When FrYS2 (P63/mmc) is calculated with r2SCAN+rVV10, the formation energy per atom is -2.1 eV atom⁻¹.
We ran DFT-r2SCAN on Ca2Na3O6Pd (#12) and found that its cell volume per atom is 13 Å³/atom.
We ran r2SCAN + spin-orbit coupling on As2O6U (#12) and found that its spin-orbit-induced spin splitting in the valence band is 0.00 meV, its linear-in-k valence-band spin-splitting parameter is 0.00 eV Å, its spin splitting ΔCB is 0.00 meV and its k-linear conduction-band spin-splitting coefficient is 0.00 eV Å.
We ran DFT-r2SCAN on NbRu3Zr2 (#65) and found that its bare plasma frequency ωpl is 4.63 eV, its root mean square (RMS) electron velocity on the Fermi surface is 4.80 ×10⁵ m/s, its ρ·λ is 12.4 ×10⁻¹⁶ Ω m², its smallest principal plasma frequency is 3.76 eV, its plasma frequency along the direction where it is highest is 5.05 eV and its product of resistivity and electron mean free path along the most favourable axis is 10.7 ×10⁻¹⁶ Ω m².
When CaLa2RhY (#123) is calculated with DFT-r2SCAN, the imaginary dielectric function ε2 (interband only) at 3 eV is 8.3 and the imaginary dielectric function ε2 (interband only) at 5 eV is 3.4.
We ran DFT-r2SCAN on FeNiRh2Pt (P21/m) and found that its cell volume per atom is 13 Å³/atom.
When La2Ir5Ga2 (R-3m) is calculated with DFT-r2SCAN, the cell volume per atom is 18 Å³/atom.
When C12H16N2O4 (#14) is calculated with r2SCAN+rVV10, the E(VB) − E(VB−1) is 0.00 eV.